* TaNb6W (space group No. 38): r²SCAN spectral width of the hyperbolic regime 0.00 eV, mean imaginary part of the interband dielectric function from 800 to 2500 nm 14
* LaPt5Sn2 (space group No. 71): r²SCAN spectral width of the hyperbolic regime 0.00 eV, mean imaginary part of the interband dielectric function from 800 to 2500 nm 42
* Ca2InN (space group No. 166): r²SCAN spectral width of the hyperbolic regime 1.99 eV, mean imaginary part of the interband dielectric function from 800 to 2500 nm 14
* MgNiSn (space group No. 129): r²SCAN spectral width of the hyperbolic regime 0.00 eV, mean imaginary part of the interband dielectric function from 800 to 2500 nm 21
* IrAg2Ga8 (space group C2/m): r²SCAN spectral width of the hyperbolic regime 0.00 eV, mean imaginary part of the interband dielectric function from 800 to 2500 nm 45
* Ni8Ge2Si (space group Immm): r²SCAN spectral width of the hyperbolic regime 0.00 eV, mean imaginary part of the interband dielectric function from 800 to 2500 nm 49
* Y3TiNi8 (space group No. 160): r²SCAN spectral width of the hyperbolic regime 0.00 eV, mean imaginary part of the interband dielectric function from 800 to 2500 nm 59
* La2YNi4Ga2 (space group No. 12): r²SCAN spectral width of the hyperbolic regime 0.00 eV, mean imaginary part of the interband dielectric function from 800 to 2500 nm 42